DFT results

Task: estimate the GFN1-xTB (tight binding) result for Ti4CN (space group I-4m2) (-2% [100] uniaxial strain).
Answer: energy relative to the unstrained cell 2.713 meV/atom and uniaxial stress, positive in tension -3.653 GPa

Task: estimate the revTPSS result for InGaNAs (space group P3m1) (+3.6% [1-100] uniaxial strain) (remark: doubtful: it includes the strain energy of another functional's geometry).
Answer: energy relative to the unstrained cell 3.851 meV/atom

Q: What does GGA-PBE give for Ge3Si (space group P3m1) (-1% uniaxial strain along [0001])?
A: The energy relative to the unstrained cell is 1.135 meV/atom and the uniaxial stress, positive in tension is -1.574 GPa.

Q: What does PET-OMAD-S (machine-learned potential) give for ordered Hf0.6Zr0.4N (space group Immm) (biaxial ε∥ = -1%, (100) plane)?
A: The energy relative to the unstrained cell is 3.651 meV/atom and the mean in-plane stress, positive in tension is -5.090 GPa.

Task: estimate the GGA-PBEsol result for scheelite-type thorium germanate (+1.5% biaxial strain in (001), no Poisson relaxation).
Answer: energy relative to the unstrained cell 7.609 meV/atom and mean in-plane stress, positive in tension 6.252 GPa

Q: What does rev-vdW-DF2 give for GaBP2 (space group R3m) (-4.5% biaxial strain in the (0001) plane, other dimensions held)?
A: The energy relative to the unstrained cell is 54.72 meV/atom and the mean in-plane stress, positive in tension is -13.15 GPa.

Task: estimate the PBE+D3(BJ) result for trigonal Se (space group P3221) (-1% biaxial strain in the (11-20) plane).
Answer: energy relative to the unstrained cell 1.238 meV/atom and mean in-plane stress, positive in tension -0.781 GPa

Q: What does GGA-PBEsol give for wurtzite aluminum antimonide (+2.4% biaxial strain in (11-20), no Poisson relaxation)?
A: The energy relative to the unstrained cell is 12.87 meV/atom and the mean in-plane stress, positive in tension is 2.805 GPa.

Q: What does PET-OMAD-S (machine-learned potential) give for ordered In0.5Ga0.5As0.5Sb0.5 (space group Pmm2) (uniaxial ε_[100] = +2.4%, ε⊥ = 0)?
A: The energy relative to the unstrained cell is 4.315 meV/atom and the uniaxial stress, positive in tension is 1.948 GPa.

Task: estimate the PBE+D3(BJ) result for a sheet of BiSb3Se3Te3 (+3% uniaxial strain in its plane, at right angles to a shortest lattice vector).
Answer: energy relative to the unstrained cell 4.869 meV/atom and uniaxial stress, positive in tension 1.681 N/m

Task: estimate the PBE+D3(BJ) result for In4GaBi5 (space group R3m) (+2.25% biaxial strain in the (0001) plane).
Answer: energy relative to the unstrained cell 7.366 meV/atom and mean in-plane stress, positive in tension 1.328 GPa

Q: What does PET-OMat-S (machine-learned potential) give for GeTiO4 (space group F-43m) (biaxial ε∥ = -3%, (001) plane)?
A: The energy relative to the unstrained cell is 9.141 meV/atom and the mean in-plane stress, positive in tension is -2.101 GPa.

Task: estimate the rigid-ion Morse (force field) result for ordered Sn0.25Ge0.25Si0.5O2 (space group P1) (biaxial ε∥ = +1%, (001) plane).
Answer: energy relative to the unstrained cell 0.093 meV/atom and mean in-plane stress, positive in tension 0.116 GPa

Task: estimate the PET-OMat-S (machine-learned potential) result for ordered Hf0.5Ti0.5Si2 (space group Amm2) (-0.75% [100] uniaxial strain).
Answer: energy relative to the unstrained cell 0.574 meV/atom and uniaxial stress, positive in tension -1.584 GPa

Task: estimate the GFN1-xTB (tight binding) result for rock-salt silver(I) chloride (biaxial ε∥ = +0.8%, (111) plane).
Answer: energy relative to the unstrained cell 0.132 meV/atom and mean in-plane stress, positive in tension 0.117 GPa

Q: What does r²SCAN give for ScGaO3 (space group P63/mmc) (-2.4% biaxial strain in the (11-20) plane)?
A: The energy relative to the unstrained cell is 11.98 meV/atom and the mean in-plane stress, positive in tension is -7.213 GPa.